Relaxed structures from a DFT study of interstitial O at the threading edge (a-type) dislocation in SiC (P63mc)

They can include metastable forms and reference structures, such as a clean host or a free molecule. Learned potentials proposed many of the starting structures, and made any amorphous part.

The defect in the dipole's cell (C240OSi240, charge -2), relaxed in r2SCAN:
481
Lattice="13.9724 -16.1839 0.0157 16.7774 16.1839 -0.0009 0 0 10.0766" pbc="T T T"
Si 13.463 -11.263 0.013
Si 10.401 -11.233 0.017
Si 8.991 -8.557 0.011
Si 7.486 -5.953 0.007
Si 19.757 -5.762 0.013
Si 22.882 -5.759 0.016
Si 3.007 -3.262 0.008
Si 8.905 -3.317 0.013
Si 24.564 -3.062 0.028
Si 21.322 -2.919 0.03
Si 9.963 -0.525 0.008
Si 26.481 -0.41 0.032
Si 29.576 -0.439 0.018
Si 19.139 -0.249 0.015
Si 7.69 2.065 0.047
Si 25.438 2.309 0.028
Si 28.459 2.256 0.019
Si 22.542 2.523 0.035
Si 9.027 4.885 0.001
Si 24.176 5.062 0.015
Si 21.187 5.21 0.013
Si 22.728 7.704 0.008
Si 21.204 10.266 0.005
Si 13.735 13.077 0.004
Si 16.804 13.051 0.003
Si 4.812 -0.773 0.056
Si 7.128 -0.808 0.117
Si 23.316 -0.31 0.072
C 15.989 -0.391 1.849
C 16.831 2.435 1.822
C 14.775 -13.961 1.9
C 13.468 -11.271 1.902
C 16.601 -11.312 1.907
C 10.402 -11.248 1.901
C 8.988 -8.586 1.89
C 12.028 -8.602 1.896
C 15.11 -8.59 1.899
C 18.235 -8.587 1.906
C 21.336 -8.568 1.908
C 7.485 -5.989 1.88
C 10.508 -5.96 1.888
C 13.536 -5.906 1.891
C 16.628 -5.854 1.893
C 22.899 -5.777 1.91
C 19.761 -5.748 1.913
C 5.955 -3.448 1.861
C 8.928 -3.364 1.886
C 3.009 -3.266 1.886
C 11.87 -3.227 1.889
C 14.904 -3.171 1.883
C 18.035 -3.057 1.881
C 24.6 -3.088 1.922
C 21.381 -2.959 1.933
C 7.334 -0.798 1.91
C 4.651 -0.704 1.894
C 1.808 -0.493 1.879
C 10.067 -0.548 1.879
C 12.999 -0.462 1.873
C 26.501 -0.419 1.917
C 29.56 -0.445 1.904
C 18.932 -0.088 1.889
C 3.984 2.117 1.869
C 7.605 2.059 1.911
C 10.841 2.216 1.872
C 13.913 2.298 1.859
C 25.441 2.301 1.908
C 28.464 2.252 1.903
C 22.514 2.45 1.933
C 19.717 2.625 1.862
C 5.819 4.774 1.895
C 9.001 4.879 1.9
C 12.127 4.974 1.879
C 24.172 5.025 1.891
C 15.165 5.051 1.866
C 18.154 5.135 1.864
C 21.181 5.156 1.884
C 10.478 7.662 1.891
C 13.568 7.703 1.882
C 16.611 7.731 1.877
C 19.653 7.71 1.88
C 22.724 7.667 1.883
C 21.2 10.234 1.879
C 18.172 10.337 1.883
C 12.052 10.383 1.891
C 15.133 10.382 1.885
C 16.803 13.034 1.889
C 13.749 13.061 1.894
C 23.381 -0.334 1.957
Si 13.158 -14.859 2.535
Si 11.894 -12.16 2.534
Si 14.987 -12.184 2.529
Si 19.793 -9.55 2.526
Si 10.488 -9.484 2.531
Si 13.554 -9.491 2.528
Si 16.662 -9.501 2.525
Si 5.951 -6.792 2.525
Si 8.998 -6.841 2.527
Si 12.029 -6.831 2.525
Si 15.097 -6.787 2.522
Si 18.221 -6.733 2.526
Si 21.327 -6.707 2.532
Si 7.459 -4.261 2.522
Si 4.455 -4.222 2.523
Si 10.429 -4.203 2.526
Si 13.422 -4.117 2.517
Si 16.525 -4.04 2.513
Si 26.126 -4.011 2.542
Si 19.738 -3.864 2.546
Si 5.995 -1.728 2.534
Si 8.75 -1.611 2.544
Si 3.172 -1.508 2.539
Si 11.591 -1.437 2.513
Si 14.574 -1.379 2.495
Si 17.617 -1.268 2.474
Si 27.978 -1.347 2.541
Si 5.38 0.965 2.544
Si 9.362 1.182 2.507
Si 2.282 1.262 2.522
Si 12.481 1.315 2.499
Si 15.489 1.388 2.483
Si 26.88 1.351 2.54
Si 18.338 1.62 2.456
Si 7.452 3.84 2.516
Si 4.178 3.906 2.508
Si 10.62 4.009 2.503
Si 13.699 4.086 2.498
Si 25.626 4.071 2.536
Si 16.696 4.185 2.492
Si 22.635 4.22 2.533
Si 19.672 4.324 2.508
Si 8.939 6.698 2.515
Si 12.045 6.771 2.51
Si 15.103 6.819 2.509
Si 24.225 6.774 2.528
Si 18.128 6.867 2.513
Si 21.185 6.873 2.525
Si 19.668 9.439 2.523
Si 10.48 9.478 2.519
Si 13.585 9.486 2.516
Si 16.637 9.483 2.518
Si 18.261 12.088 2.524
Si 15.247 12.153 2.522
Si 17.041 14.809 2.521
Si 22.951 -3.95 2.553
Si 24.868 -1.306 2.559
Si 23.882 1.418 2.552
Si 21.007 1.629 2.631
Si 21.705 -1.205 2.761
C 20.181 -0.098 2.792
C 13.175 -14.865 4.432
C 11.912 -12.165 4.43
C 14.998 -12.181 4.428
C 19.798 -9.566 4.433
C 10.495 -9.492 4.423
C 13.56 -9.493 4.424
C 16.665 -9.498 4.427
C 9 -6.851 4.41
C 5.949 -6.801 4.405
C 12.027 -6.841 4.417
C 15.095 -6.793 4.422
C 18.224 -6.737 4.433
C 21.33 -6.717 4.439
C 7.46 -4.288 4.394
C 4.46 -4.232 4.393
C 10.419 -4.219 4.408
C 13.408 -4.134 4.411
C 16.515 -4.046 4.418
C 26.151 -4.022 4.442
C 6.003 -1.756 4.35
C 8.75 -1.649 4.414
C 3.183 -1.547 4.407
C 11.58 -1.471 4.405
C 14.558 -1.4 4.391
C 28.035 -1.359 4.435
C 17.634 -1.283 4.35
C 24.973 -1.305 4.446
C 5.186 0.968 4.359
C 9.519 1.202 4.397
C 2.254 1.271 4.423
C 12.504 1.303 4.399
C 26.911 1.345 4.434
C 15.504 1.368 4.382
C 23.888 1.418 4.44
C 18.424 1.593 4.354
O 21.154 1.981 4.398
C 7.443 3.775 4.417
C 4.171 3.912 4.412
C 10.63 4.009 4.405
C 13.699 4.071 4.398
C 25.641 4.064 4.433
C 16.707 4.16 4.391
C 19.681 4.325 4.393
C 22.666 4.251 4.415
C 8.932 6.678 4.417
C 12.051 6.762 4.41
C 15.108 6.805 4.403
C 24.233 6.779 4.415
C 18.131 6.861 4.398
C 21.184 6.872 4.403
C 19.67 9.433 4.401
C 10.491 9.456 4.424
C 13.596 9.476 4.414
C 16.643 9.472 4.406
C 15.269 12.14 4.413
C 18.269 12.07 4.403
C 17.076 14.791 4.414
C 22.982 -3.994 4.462
C 19.747 -3.845 4.45
C 21.97 -1.267 4.556
Si 19.054 -0.153 4.756
Si 13.488 -11.274 5.049
Si 16.617 -11.32 5.04
Si 8.998 -8.576 5.05
Si 12.034 -8.602 5.047
Si 15.116 -8.594 5.042
Si 18.244 -8.604 5.042
Si 21.335 -8.591 5.044
Si 7.482 -5.983 5.044
Si 10.497 -5.953 5.044
Si 13.526 -5.911 5.039
Si 16.623 -5.859 5.038
Si 19.771 -5.752 5.045
Si 5.978 -3.418 5.04
Si 3.033 -3.272 5.036
Si 8.892 -3.349 5.043
Si 11.837 -3.236 5.035
Si 14.875 -3.178 5.026
Si 18.024 -3.056 5.025
Si 4.729 -0.698 5
Si 7.29 -0.67 5.038
Si 10.011 -0.563 5.044
Si 12.952 -0.475 5.029
Si 15.973 -0.41 5.003
Si 7.742 1.751 5.038
Si 3.959 2.093 5.021
Si 10.889 2.213 5.019
Si 13.925 2.276 5.018
Si 16.874 2.393 5.024
Si 5.834 4.719 5.023
Si 8.978 4.806 5.02
Si 12.119 4.96 5.023
Si 15.164 5.03 5.024
Si 18.149 5.135 5.034
Si 21.185 5.167 5.048
Si 10.475 7.633 5.031
Si 13.57 7.691 5.031
Si 16.612 7.725 5.034
Si 19.655 7.717 5.039
Si 22.725 7.675 5.047
Si 21.209 10.249 5.041
Si 18.182 10.336 5.037
Si 12.063 10.37 5.038
Si 15.146 10.376 5.037
Si 16.836 13.028 5.038
Si 13.783 13.054 5.04
Si 14.782 -13.968 5.053
Si 10.424 -11.252 5.056
Si 22.911 -5.801 5.055
Si 24.627 -3.09 5.058
Si 21.47 -2.94 5.103
Si 1.876 -0.501 5.053
Si 29.622 -0.454 5.06
Si 23.479 -0.388 5.085
Si 26.576 -0.432 5.061
Si 28.492 2.243 5.058
Si 25.476 2.29 5.07
Si 19.696 2.648 5.057
Si 22.646 2.556 5.072
Si 24.205 5.055 5.059
C 19.032 -0.318 6.747
C 14.813 -13.965 6.947
C 13.481 -11.267 6.94
C 16.608 -11.313 6.936
C 10.421 -11.242 6.942
C 9 -8.566 6.93
C 12.031 -8.59 6.934
C 15.111 -8.588 6.936
C 18.237 -8.599 6.942
C 21.338 -8.578 6.946
C 7.486 -5.979 6.918
C 10.494 -5.934 6.926
C 13.526 -5.897 6.93
C 16.625 -5.857 6.936
C 19.762 -5.762 6.947
C 5.948 -3.481 6.901
C 3.026 -3.275 6.908
C 8.868 -3.33 6.914
C 11.828 -3.217 6.921
C 14.881 -3.171 6.919
C 18.026 -3.072 6.927
C 5.09 -0.79 6.891
C 6.753 -0.811 6.917
C 9.837 -0.55 6.935
C 1.999 -0.51 6.938
C 12.911 -0.473 6.916
C 29.65 -0.45 6.949
C 15.957 -0.422 6.89
C 4.048 2.111 6.931
C 7.648 2.062 6.943
C 10.86 2.223 6.92
C 28.503 2.249 6.947
C 13.927 2.287 6.906
C 16.909 2.363 6.902
C 19.78 2.587 6.882
C 22.615 2.554 6.902
C 5.834 4.76 6.926
C 9.015 4.876 6.918
C 12.137 4.979 6.916
C 15.186 5.035 6.91
C 18.173 5.129 6.911
C 24.199 5.065 6.938
C 21.186 5.193 6.912
C 10.479 7.663 6.927
C 13.576 7.704 6.921
C 16.619 7.733 6.916
C 19.65 7.728 6.914
C 22.725 7.69 6.921
C 21.197 10.242 6.914
C 18.177 10.346 6.917
C 12.052 10.388 6.933
C 15.142 10.388 6.924
C 16.831 13.036 6.922
C 13.765 13.064 6.931
C 22.884 -5.765 6.96
C 24.591 -3.075 6.96
C 21.33 -2.916 6.996
C 26.585 -0.421 6.955
C 23.566 -0.342 6.963
C 25.491 2.301 6.956
Si 4.573 -2.481 7.547
Si 13.273 -2.259 7.548
Si 16.356 -2.208 7.538
Si 19.549 -2.07 7.517
Si 14.334 0.505 7.537
Si 17.366 0.572 7.485
Si 20.138 0.877 7.515
Si 5.854 2.879 7.541
Si 9.156 3.062 7.548
Si 12.319 3.184 7.545
Si 15.352 3.254 7.538
Si 18.271 3.395 7.546
Si 7.397 5.733 7.547
Si 10.531 5.839 7.546
Si 13.628 5.916 7.546
Si 16.488 -13.118 7.57
Si 13.322 -13.046 7.576
Si 18.23 -10.463 7.562
Si 11.976 -10.36 7.572
Si 15.071 -10.392 7.566
Si 8.958 -10.297 7.577
Si 7.49 -7.685 7.568
Si 10.518 -7.685 7.567
Si 13.566 -7.686 7.563
Si 16.668 -7.683 7.56
Si 19.782 -7.638 7.564
Si 5.959 -5.15 7.561
Si 8.962 -5.064 7.565
Si 11.972 -4.995 7.559
Si 15.034 -4.969 7.554
Si 18.149 -4.895 7.552
Si 24.483 -4.879 7.574
Si 21.319 -4.798 7.586
Si 7.328 -2.5 7.552
Si 10.249 -2.319 7.558
Si 26.241 -2.198 7.579
Si 23.071 -2.095 7.595
Si 3.731 0.332 7.558
Si 8.076 0.315 7.599
Si 0.533 0.445 7.563
Si 11.26 0.445 7.556
Si 25.148 0.527 7.602
Si 28.186 0.477 7.582
Si 22.345 0.842 7.567
Si 27.047 3.177 7.583
Si 24.118 3.334 7.586
Si 21.202 3.504 7.571
Si 16.649 5.984 7.551
Si 19.662 6.018 7.562
Si 22.718 5.984 7.573
Si 21.191 8.538 7.562
Si 8.907 8.568 7.555
Si 12.021 8.587 7.553
Si 15.098 8.619 7.554
Si 18.142 8.609 7.557
Si 19.725 11.175 7.558
Si 13.626 11.284 7.557
Si 16.698 11.272 7.556
Si 18.413 13.908 7.556
Si 15.366 13.961 7.559
C 7.49 -7.681 9.447
C 5.961 -5.137 9.437
C 8.985 -5.068 9.449
C 4.517 -2.483 9.428
C 7.404 -2.508 9.428
C 10.311 -2.306 9.45
C 13.325 -2.244 9.447
C 16.398 -2.191 9.441
C 3.539 0.36 9.432
C 11.374 0.468 9.44
C 14.418 0.528 9.428
C 17.471 0.599 9.397
C 20.405 0.901 9.428
C 12.359 3.207 9.439
C 15.384 3.279 9.416
C 18.31 3.401 9.412
C 21.202 3.54 9.431
C 13.643 5.932 9.439
C 16.663 5.99 9.433
C 19.667 6.028 9.438
C 22.716 5.992 9.447
C 21.194 8.54 9.444
C 15.097 8.626 9.445
C 18.139 8.611 9.443
C 19.709 11.172 9.446
C 18.361 13.916 9.449
C 14.408 -15.727 9.465
C 16.446 -13.103 9.468
C 13.28 -13.036 9.469
C 18.223 -10.456 9.472
C 11.957 -10.356 9.464
C 15.053 -10.384 9.467
C 8.938 -10.3 9.458
C 10.518 -7.688 9.455
C 13.564 -7.68 9.46
C 16.668 -7.676 9.464
C 19.779 -7.624 9.473
C 11.991 -4.987 9.454
C 15.05 -4.958 9.453
C 18.159 -4.884 9.457
C 24.471 -4.868 9.477
C 21.315 -4.792 9.491
C 26.193 -2.189 9.48
C 23.017 -2.093 9.5
C 19.579 -2.048 9.467
C 8.32 0.358 9.452
C 25.009 0.548 9.496
C 28.1 0.489 9.474
C 22.032 0.857 9.451
C 5.838 2.855 9.458
C 9.198 3.091 9.456
C 27.002 3.188 9.469
C 24.067 3.324 9.465
C 7.396 5.745 9.458
C 10.547 5.86 9.451
C 8.907 8.579 9.459
C 12.022 8.6 9.452
C 13.61 11.294 9.454
C 16.681 11.279 9.45
C 15.317 13.969 9.454
Si 16.033 -0.392 10.04
Si 16.938 2.381 10.023
Si 14.778 -13.962 10.088
Si 16.594 -11.313 10.087
Si 12.027 -8.583 10.085
Si 15.107 -8.583 10.082
Si 18.235 -8.597 10.083
Si 21.336 -8.574 10.086
Si 10.503 -5.927 10.083
Si 13.535 -5.885 10.078
Si 16.631 -5.846 10.074
Si 5.96 -3.415 10.073
Si 11.858 -3.196 10.079
Si 14.909 -3.151 10.067
Si 18.05 -3.058 10.061
Si 1.893 -0.493 10.072
Si 12.98 -0.448 10.064
Si 4.009 2.1 10.066
Si 10.886 2.235 10.065
Si 13.958 2.305 10.052
Si 19.818 2.58 10.068
Si 5.832 4.751 10.07
Si 12.147 4.989 10.064
Si 15.195 5.049 10.058
Si 18.186 5.135 10.065
Si 10.481 7.671 10.071
Si 13.575 7.714 10.069
Si 16.62 7.74 10.071
Si 19.654 7.743 10.08
Si 12.042 10.399 10.075
Si 15.132 10.398 10.075
Si 18.171 10.355 10.078

The defect in the perfect supercell (C240OSi240), relaxed in r2SCAN:
481
Lattice="15.3883 -15.992 0 15.3883 15.992 0 0 0 10.0766" pbc="T T T"
Si 6.159 -5.338 0
Si 7.696 -2.668 0
Si 26.159 -2.668 0
Si 9.231 0 -0.001
Si 24.623 0 -0.001
Si 15.388 5.328 -0.001
Si 18.467 5.328 -0.001
Si 13.848 7.992 0
Si 16.927 7.991 0
Si 20.006 7.992 0
Si 12.307 10.654 0
Si 15.387 10.654 0.001
Si 18.467 10.654 0.001
Si 16.927 -13.311 0.101
Si 3.131 -0.059 0.107
Si 15.335 15.933 0.107
C 13.85 -13.325 1.879
C 12.312 -10.66 1.885
C 15.381 -10.643 1.876
C 18.473 -10.643 1.876
C 7.696 -7.999 1.888
C 10.772 -7.995 1.886
C 13.846 -7.988 1.884
C 16.927 -7.988 1.885
C 20.008 -7.988 1.884
C 6.158 -5.337 1.889
C 9.234 -5.332 1.888
C 12.309 -5.327 1.886
C 15.388 -5.326 1.886
C 18.467 -5.326 1.886
C 21.545 -5.327 1.886
C 24.621 -5.332 1.888
C 4.622 -2.676 1.889
C 7.695 -2.667 1.889
C 10.771 -2.664 1.888
C 13.849 -2.663 1.887
C 16.927 -2.662 1.887
C 20.006 -2.663 1.887
C 23.083 -2.664 1.888
C 26.159 -2.668 1.889
C 6.159 -0.003 1.887
C 9.234 0 1.888
C 12.31 0.001 1.887
C 15.388 0.001 1.887
C 18.466 0.001 1.887
C 21.544 0.001 1.887
C 24.62 0 1.888
C 27.695 -0.003 1.887
C 4.616 2.667 1.878
C 7.692 2.665 1.887
C 10.77 2.665 1.887
C 13.849 2.665 1.887
C 16.927 2.665 1.888
C 20.006 2.665 1.888
C 23.084 2.665 1.887
C 26.162 2.665 1.887
C 6.154 5.332 1.885
C 9.231 5.33 1.887
C 12.309 5.329 1.888
C 15.388 5.329 1.888
C 18.466 5.329 1.888
C 21.545 5.329 1.888
C 24.623 5.33 1.887
C 7.694 7.996 1.886
C 10.77 7.993 1.888
C 13.849 7.993 1.888
C 16.927 7.993 1.889
C 20.006 7.993 1.888
C 12.308 10.655 1.889
C 15.388 10.656 1.89
C 18.467 10.656 1.89
C 13.844 13.316 1.889
C 16.927 13.318 1.888
C 16.927 -13.267 1.972
C 3.106 -0.027 1.963
C 15.36 15.965 1.964
Si 15.382 -14.207 2.523
Si 13.854 -11.545 2.513
Si 16.927 -11.494 2.521
Si 9.235 -8.886 2.518
Si 12.312 -8.882 2.516
Si 15.384 -8.872 2.514
Si 18.47 -8.872 2.514
Si 21.543 -8.882 2.516
Si 7.697 -6.223 2.519
Si 10.773 -6.219 2.518
Si 13.848 -6.213 2.517
Si 16.927 -6.213 2.516
Si 20.006 -6.213 2.517
Si 23.082 -6.219 2.518
Si 6.16 -3.562 2.52
Si 9.235 -3.555 2.519
Si 12.31 -3.551 2.518
Si 15.388 -3.55 2.518
Si 18.466 -3.55 2.518
Si 21.544 -3.551 2.518
Si 24.62 -3.555 2.519
Si 1.539 -0.907 2.537
Si 4.644 -0.909 2.542
Si 7.698 -0.889 2.519
Si 10.772 -0.888 2.519
Si 13.849 -0.887 2.518
Si 16.927 -0.886 2.518
Si 20.005 -0.887 2.518
Si 23.082 -0.888 2.519
Si 26.156 -0.889 2.519
Si 29.211 -0.909 2.542
Si 3.084 1.785 2.522
Si 6.153 1.776 2.516
Si 9.231 1.777 2.518
Si 12.309 1.777 2.518
Si 15.388 1.777 2.518
Si 18.466 1.777 2.518
Si 21.545 1.777 2.518
Si 24.623 1.777 2.518
Si 27.701 1.777 2.516
Si 4.613 4.447 2.513
Si 7.692 4.442 2.517
Si 10.77 4.442 2.518
Si 13.848 4.441 2.519
Si 16.927 4.441 2.519
Si 20.006 4.441 2.519
Si 23.085 4.442 2.518
Si 26.163 4.442 2.517
Si 9.231 7.106 2.518
Si 12.309 7.105 2.519
Si 15.388 7.105 2.519
Si 18.467 7.105 2.519
Si 21.545 7.105 2.519
Si 10.769 9.769 2.519
Si 13.848 9.768 2.52
Si 16.927 9.768 2.52
Si 20.007 9.768 2.52
Si 12.306 12.43 2.52
Si 15.386 12.432 2.521
Si 18.469 12.432 2.521
C 15.381 -14.212 4.397
C 13.854 -11.546 4.41
C 16.927 -11.477 4.38
C 9.235 -8.886 4.413
C 12.312 -8.882 4.411
C 15.384 -8.867 4.409
C 18.47 -8.867 4.409
C 21.543 -8.882 4.411
C 7.696 -6.222 4.414
C 10.773 -6.218 4.413
C 13.848 -6.212 4.411
C 16.927 -6.21 4.411
C 20.007 -6.212 4.411
C 23.082 -6.218 4.413
C 6.159 -3.561 4.416
C 9.234 -3.555 4.414
C 12.31 -3.55 4.413
C 21.544 -3.55 4.413
C 24.62 -3.555 4.414
C 15.388 -3.549 4.412
C 18.466 -3.549 4.412
C 1.539 -0.9 4.414
C 4.645 -0.908 4.416
C 7.698 -0.89 4.415
C 10.772 -0.887 4.413
C 13.849 -0.886 4.413
C 16.927 -0.886 4.413
C 20.005 -0.886 4.413
C 23.082 -0.887 4.413
C 26.156 -0.89 4.415
C 29.209 -0.908 4.416
C 3.086 1.78 4.397
C 6.154 1.776 4.413
C 9.232 1.777 4.413
C 12.31 1.778 4.413
C 15.388 1.778 4.413
C 18.466 1.778 4.413
C 21.545 1.778 4.413
C 24.623 1.777 4.413
C 27.701 1.776 4.413
C 4.612 4.446 4.41
C 7.692 4.442 4.412
C 10.77 4.442 4.413
C 13.849 4.442 4.413
C 16.927 4.442 4.413
C 20.006 4.442 4.413
C 23.084 4.442 4.413
C 26.163 4.442 4.412
C 9.231 7.106 4.413
C 12.31 7.106 4.414
C 15.388 7.106 4.414
C 18.467 7.106 4.414
C 21.545 7.106 4.414
C 10.77 9.77 4.414
C 13.848 9.77 4.415
C 16.927 9.77 4.415
C 20.006 9.77 4.415
C 12.307 12.431 4.416
C 15.387 12.435 4.417
C 18.468 12.435 4.417
Si 16.927 -13.257 4.917
Si 13.852 -13.324 5.036
Si 12.313 -10.659 5.035
Si 15.386 -10.639 5.035
Si 18.468 -10.639 5.035
Si 7.696 -7.999 5.037
Si 10.773 -7.996 5.036
Si 13.847 -7.987 5.035
Si 16.927 -7.986 5.034
Si 20.007 -7.987 5.035
Si 6.158 -5.336 5.039
Si 9.234 -5.332 5.037
Si 12.31 -5.327 5.036
Si 15.388 -5.325 5.035
Si 18.467 -5.325 5.035
Si 21.545 -5.327 5.036
Si 24.62 -5.332 5.037
Si 4.623 -2.676 5.045
Si 7.696 -2.667 5.038
Si 10.772 -2.664 5.037
Si 13.849 -2.662 5.036
Si 16.927 -2.662 5.036
Si 20.005 -2.662 5.036
Si 23.082 -2.664 5.037
Si 26.158 -2.667 5.038
Si 3.104 -0.016 4.983
Si 6.164 0 5.044
Si 9.235 0.001 5.038
Si 12.311 0.001 5.037
Si 15.388 0.002 5.037
Si 18.466 0.002 5.037
Si 21.544 0.001 5.037
Si 24.62 0.001 5.038
Si 27.69 0 5.044
Si 30.75 -0.016 4.983
Si 4.614 2.668 5.036
Si 7.692 2.666 5.036
Si 10.77 2.665 5.037
Si 13.849 2.665 5.037
Si 16.927 2.665 5.037
Si 20.006 2.665 5.037
Si 23.084 2.665 5.037
Si 26.162 2.666 5.036
Si 6.153 5.332 5.035
Si 9.231 5.33 5.036
Si 12.309 5.329 5.037
Si 15.388 5.329 5.037
Si 18.467 5.329 5.037
Si 21.545 5.329 5.037
Si 24.624 5.33 5.036
Si 7.693 7.996 5.036
Si 10.77 7.993 5.037
Si 13.849 7.993 5.038
Si 16.927 7.993 5.038
Si 20.006 7.993 5.038
Si 12.308 10.656 5.039
Si 15.387 10.657 5.039
Si 18.467 10.657 5.039
Si 13.843 13.316 5.045
Si 16.927 13.319 5.043
C 16.927 -13.231 6.734
C 13.857 -13.327 6.927
C 12.313 -10.661 6.923
C 15.386 -10.648 6.923
C 18.469 -10.648 6.923
C 7.695 -7.998 6.926
C 10.773 -7.996 6.925
C 13.848 -7.989 6.924
C 16.927 -7.988 6.922
C 20.007 -7.989 6.924
C 6.156 -5.334 6.927
C 9.233 -5.331 6.926
C 12.309 -5.327 6.925
C 15.388 -5.326 6.924
C 18.467 -5.326 6.924
C 21.545 -5.327 6.925
C 24.621 -5.331 6.926
C 4.615 -2.669 6.932
C 7.693 -2.666 6.927
C 10.771 -2.664 6.926
C 13.849 -2.663 6.925
C 16.927 -2.662 6.925
C 20.006 -2.663 6.925
C 23.084 -2.664 6.926
C 26.161 -2.666 6.927
C 3.091 -0.017 6.862
C 6.15 0.001 6.932
C 9.23 0.001 6.927
C 12.309 0.001 6.926
C 15.388 0.001 6.926
C 18.467 0.001 6.926
C 21.545 0.001 6.926
C 24.624 0.001 6.927
C 27.705 0.001 6.932
C 4.609 2.665 6.927
C 7.69 2.665 6.925
C 10.77 2.665 6.926
C 13.848 2.665 6.926
C 16.927 2.665 6.926
C 20.006 2.665 6.926
C 23.085 2.665 6.926
C 26.164 2.665 6.925
C 6.153 5.331 6.923
C 9.231 5.33 6.925
C 12.309 5.329 6.926
C 15.388 5.329 6.926
C 18.467 5.329 6.926
C 21.545 5.329 6.926
C 24.623 5.33 6.925
C 7.694 7.996 6.925
C 10.771 7.994 6.926
C 13.849 7.993 6.927
C 16.927 7.993 6.927
C 20.006 7.993 6.927
C 12.31 10.658 6.927
C 15.388 10.657 6.928
C 18.466 10.657 6.928
C 13.851 13.323 6.932
C 16.927 13.32 6.933
C 15.375 15.975 6.861
Si 1.539 0.943 7.138
Si 15.408 -12.435 7.533
Si 18.447 -12.435 7.533
Si 12.316 -12.438 7.556
Si 10.774 -9.773 7.555
Si 13.849 -9.767 7.554
Si 16.927 -9.764 7.553
Si 20.005 -9.767 7.554
Si 9.234 -7.109 7.557
Si 12.31 -7.104 7.556
Si 15.388 -7.103 7.554
Si 18.467 -7.103 7.554
Si 21.545 -7.104 7.556
Si 4.617 -4.447 7.56
Si 7.695 -4.444 7.558
Si 10.771 -4.441 7.557
Si 13.849 -4.439 7.556
Si 16.927 -4.439 7.556
Si 20.006 -4.439 7.556
Si 23.083 -4.441 7.557
Si 26.16 -4.444 7.558
Si 3.073 -1.775 7.554
Si 6.155 -1.778 7.559
Si 9.232 -1.776 7.558
Si 12.31 -1.776 7.557
Si 15.388 -1.775 7.556
Si 18.466 -1.775 7.556
Si 21.545 -1.776 7.557
Si 24.623 -1.776 7.558
Si 27.7 -1.778 7.559
Si 4.601 0.888 7.554
Si 7.69 0.889 7.558
Si 10.77 0.889 7.557
Si 13.849 0.889 7.557
Si 16.927 0.889 7.557
Si 20.006 0.889 7.557
Si 23.085 0.889 7.557
Si 26.164 0.889 7.558
Si 29.254 0.888 7.554
Si 6.15 3.554 7.556
Si 9.23 3.553 7.556
Si 12.309 3.553 7.557
Si 15.388 3.552 7.557
Si 18.467 3.552 7.557
Si 21.546 3.553 7.557
Si 24.625 3.553 7.556
Si 7.692 6.219 7.555
Si 10.77 6.217 7.557
Si 13.848 6.216 7.557
Si 16.927 6.216 7.558
Si 20.006 6.216 7.557
Si 23.085 6.217 7.557
Si 9.232 8.883 7.557
Si 12.31 8.881 7.558
Si 15.388 8.88 7.558
Si 18.467 8.88 7.558
Si 21.545 8.881 7.558
Si 13.849 11.545 7.56
Si 16.927 11.543 7.561
Si 15.393 14.217 7.554
O 1.537 1.445 8.652
C 12.316 -12.441 9.449
C 13.848 -9.77 9.447
C 16.927 -9.766 9.447
C 20.006 -9.77 9.447
C 12.31 -7.105 9.45
C 15.388 -7.104 9.449
C 18.467 -7.104 9.449
C 21.545 -7.105 9.45
C 6.15 3.551 9.449
C 15.406 -12.441 9.452
C 18.449 -12.441 9.452
C 10.774 -9.774 9.45
C 9.234 -7.109 9.451
C 4.62 -4.454 9.453
C 7.695 -4.445 9.453
C 10.771 -4.441 9.451
C 13.849 -4.44 9.45
C 16.927 -4.44 9.45
C 20.006 -4.44 9.45
C 23.083 -4.441 9.451
C 26.16 -4.445 9.453
C 3.086 -1.791 9.454
C 6.156 -1.782 9.453
C 9.232 -1.777 9.452
C 12.31 -1.776 9.451
C 15.388 -1.776 9.451
C 18.466 -1.776 9.451
C 21.545 -1.776 9.451
C 24.622 -1.777 9.452
C 27.698 -1.782 9.453
C 4.597 0.877 9.454
C 7.69 0.888 9.452
C 10.77 0.888 9.451
C 13.848 0.888 9.451
C 16.927 0.888 9.451
C 20.006 0.888 9.451
C 23.085 0.888 9.452
C 26.164 0.888 9.452
C 29.258 0.877 9.454
C 9.23 3.552 9.451
C 12.309 3.552 9.451
C 15.388 3.552 9.452
C 18.467 3.552 9.452
C 21.546 3.552 9.451
C 24.625 3.552 9.451
C 7.693 6.218 9.45
C 10.77 6.216 9.451
C 13.849 6.216 9.452
C 16.927 6.216 9.452
C 20.006 6.216 9.452
C 23.084 6.216 9.451
C 9.233 8.883 9.451
C 12.309 8.879 9.452
C 15.388 8.879 9.453
C 18.466 8.879 9.453
C 21.546 8.879 9.452
C 13.846 11.538 9.454
C 16.927 11.541 9.454
C 15.38 14.201 9.454
C 1.539 0.821 9.919
Si 13.864 -13.327 10.067
Si 12.314 -10.662 10.073
Si 15.389 -10.658 10.068
Si 18.466 -10.659 10.067
Si 7.697 -8 10.075
Si 10.773 -7.996 10.074
Si 13.849 -7.993 10.072
Si 16.927 -7.992 10.072
Si 20.005 -7.993 10.072
Si 9.234 -5.332 10.075
Si 12.31 -5.329 10.074
Si 15.388 -5.328 10.074
Si 18.467 -5.328 10.074
Si 21.544 -5.329 10.074
Si 24.62 -5.332 10.075
Si 4.624 -2.681 10.075
Si 10.772 -2.665 10.075
Si 13.849 -2.664 10.075
Si 16.927 -2.664 10.074
Si 20.006 -2.664 10.075
Si 23.083 -2.665 10.075
Si 6.153 -0.003 10.074
Si 12.309 0 10.075
Si 15.388 0.001 10.075
Si 18.467 0.001 10.075
Si 21.545 0 10.075
Si 27.701 -0.003 10.074
Si 4.603 2.665 10.067
Si 7.689 2.665 10.075
Si 10.769 2.665 10.075
Si 13.848 2.665 10.075
Si 16.927 2.664 10.075
Si 20.006 2.665 10.075
Si 23.085 2.665 10.075
Si 26.165 2.665 10.075
Si 6.152 5.33 10.072
Si 9.23 5.329 10.075
Si 12.309 5.329 10.075
Si 21.546 5.329 10.075
Si 24.624 5.329 10.075
Si 7.693 7.995 10.074
Si 10.77 7.992 10.075
Si 13.842 13.311 10.075
Si 16.927 13.317 10.075
